Task: estimate the LDA result for Hf2CSb [R-3m].
Answer: formation energy from the elements -0.78 eV/atom

Task: estimate the HSE06 result for PbMnF6 [R-3].
Answer: average volume per atom 17.3 Å³/atom

Task: estimate the rMS-RPBEl result for Cu3Ni [Pm-3m] (using the Cu3Al cell parameters).
Answer: density of states N(E) averaged over approximately EF ± 0.2 eV 0.642 states/eV per atom, mean magnitude of the group velocity on the Fermi surface 3.708 10⁵ m/s and maximum local spin moment 0.000 μ_B

Q: What does r2SCAN give for RuGa2 [Fddd] (remark: without LO-TO splitting)?
A: The highest optical phonon frequency at Γ is 292 cm⁻¹.

Task: estimate the EAM (force field) result for W4Ag [I4/m].
Answer: bulk modulus B 254 GPa

Task: estimate the MACE-MPA-0 (machine-learned potential) result for InPd2Cu [Fm-3m].
Answer: average volume per atom 15.8 Å³/atom

Task: estimate the PBEsol result for NbZnIn2 [P4/mmm] (remark: without LO-TO splitting).
Answer: highest optical phonon frequency at Γ 208 cm⁻¹

Task: estimate the HSE06 result for Ta2Ti2GeSi [P4mm] (+1.5% shear strain between [110] and [001]).
Answer: calculated energy gap 0.00 eV

Task: estimate the r2SCAN result for TaRh5 [Cmmm].
Answer: lattice parameter a 3.849 Å, b-axis lattice constant 11.50 Å, c 3.861 Å, crystal density 13.51 g/cm³ and ⟨dNN⟩ 2.688 Å

Q: What does HSE06+D3(BJ) give for LaSc2Br3At6 [Cm]?
A: The frequency of the lowest Γ-point optical mode (negative values denote imaginary frequencies) is 26.19 cm⁻¹.

Task: estimate the PBEsol result for Hg7S2Te5 [R3m].
Answer: GH 13.49 GPa, polycrystalline Young's modulus (Hill) 36.76 GPa, elastic stiffness coefficient c11 66.68 GPa, elastic stiffness coefficient c12 34.26 GPa, elastic stiffness coefficient c13 31.25 GPa and elastic stiffness coefficient c33 75.21 GPa

Q: What does PBEsol give for NiAgAl [Cmcm] (using the NiCuAl cell parameters)?
A: The frequency of the lowest Γ-point optical mode (negative values denote imaginary frequencies) is 59.30 cm⁻¹.